r²SCAN ΔSCF on r²SCAN+rVV10 geometries run on pristine C54 TiSi2(001), surface Ti atom (bonded to H and 8 Si, and to Ge of the adsorbate; level with the adsorbate-free surface's top heavy atom) beside reacted GeH4 (split into GeH3 (on Si and Ti) and H (on Si and Ti)), coverage 0.64 per nm² (remark: its lab check passed, but had no case like this; the thin slab distorts; the surface is metastable, as it has a lower form; other products may be lower) finished: XPS chemical shift of Ti 2p3/2 from the substrate component = 0.37 eV, Ti 2p3/2 BE shift from the substrate line (initial-state part only) = 0.69 eV, final-state component of the Ti 2p3/2 CLS (referenced to the substrate line) = -0.32 eV
PBEsol ΔSCF on r²SCAN+rVV10 geometries run on bare TiN(100), surface Ti atom (bonded to 5 N, and to Cl of the adsorbate; level with the adsorbate-free surface's top heavy atom; one of 2 alike) beside intact adsorbed MoO2Cl2, coverage 0.86 per nm² (remark: its lab check passed, but had no case like this) finished: XPS chemical shift of Ti 2p3/2 from the substrate component = 0.27 eV